DFT results

- beta-WP2 (010), 11.2 Å film: MACE-MPA-0 (machine-learned potential) surface energy 1.21 J/m^2
- AlGa2P2As (100) (I-4m2), 5.9 Å film: r2SCAN (remark: doubtful: it includes the strain energy of another functional's geometry) surface energy 0.94 J/m^2
- rock-salt HfN (110), 9.6 Å film: MACE-MPA-0 (machine-learned potential) surface energy 2.38 J/m^2
- Ag2Sr (110) (Imma), 6.0 Å film: PBE (remark: doubtful: it includes the strain energy of another functional's geometry) surface energy 0.87 J/m^2
- HfMoN2 (P-6m2), (11-20) surface, 3.6 Å film: LDA (remark: doubtful: it includes the strain energy of another functional's geometry) surface energy 1.87 J/m^2
- TlBS3 (010) (P21/c), 17.6 Å film: PET-OMat-S (machine-learned potential) surface energy 0.02 J/m^2
- orthorhombic tridymite (SiO2) (C2221), (110)-oriented surface, 13.1 Å film: MACE-MPA-0+D3(BJ) (machine-learned potential) surface energy 1.84 J/m^2 [experiment: SiO2 (amorphous): mean surface energy = 0.26 J/m² (296 K, total surface energy (enthalpy), heat of solution)]
- chalcopyrite ZnGeP2 (110) (I-42d), 3.9 Å film: PBE+D3(BJ) (remark: doubtful: it includes the strain energy of another functional's geometry) surface energy 0.82 J/m^2